Simulation summary

Q: What does PET-OMAD-S+D3(BJ) (machine-learned potential) give for 2H-copper gallium oxide (+3% (0001) biaxial strain)?
A: The lowest optical phonon at the zone centre (negative if imaginary) is 43.08 cm⁻¹.

Q: What does r2SCAN+rVV10 give for InScN2 [R-3m]?
A: The lowest optical phonon at the zone centre (negative if imaginary) is 146.3 cm⁻¹.

Q: What does SevenNet-0+D3(BJ) (machine-learned potential) give for SnZn4SiO8 [F-43m]?
A: The lowest optical phonon at the zone centre (negative if imaginary) is 83.08 cm⁻¹.

Task: estimate the MACE-MPA-0+D3(BJ) (machine-learned potential) result for GaInP2 [P3m1].
Answer: lowest optical phonon at the zone centre (negative if imaginary) 67.14 cm⁻¹

Task: estimate the SevenNet-l3i5 (machine-learned potential) result for MoTi [Cmmm] (under uniaxial strain of -0.5% in the [010] direction).
Answer: lowest optical phonon at the zone centre (negative if imaginary) 109.0 cm⁻¹

Task: estimate the PET-OMat-S (machine-learned potential) result for NiCoRu [P3m1].
Answer: lowest optical phonon at the zone centre (negative if imaginary) 115.6 cm⁻¹

Q: What does PBEsol give for Al4PSbAs2 [I-4] (+1.6% (001) biaxial strain)?
A: The lowest optical phonon at the zone centre (negative if imaginary) is 89.66 cm⁻¹.

Q: What does PET-OMat-S (machine-learned potential) give for Nb3HfS8 [I-42m]?
A: The lowest optical phonon at the zone centre (negative if imaginary) is -77.38 cm⁻¹.

Q: What does PBE+D3(BJ) give for Sn5MgO6 [Cm] (under an applied pressure of 3 GPa)?
A: The lowest optical phonon at the zone centre (negative if imaginary) is 35.20 cm⁻¹.

Task: estimate the Stillinger-Weber (force field) result for an isolated sheet of Mo2Te3S (biaxially strained in plane by +2.4%).
Answer: lowest optical phonon at the zone centre (negative if imaginary) 91.85 cm⁻¹

Task: estimate the PET-OMat-S (machine-learned potential) result for MoWN2 [P3m1].
Answer: lowest optical phonon at the zone centre (negative if imaginary) -50.47 cm⁻¹

Q: What does PBEsol give for GeSi3 [Fmm2] (-1.5% strain along [001], no Poisson relaxation)?
A: The lowest optical phonon at the zone centre (negative if imaginary) is 110.3 cm⁻¹.